Computed values

[DFT (r2SCAN)] asymmetric CSL boundary of fcc Cu with an C interstitial, Σ75, 52.2°, (3 -4 0)/(2 -11 10), site ranked 37 of 70 from the most stable by a learned potential, 1.04 solute atoms per nm² (remark: not checked against measurements; may depend on the cell's size): segregation energy relative to the most stable bulk Cu site (negative = bound) = -0.52 eV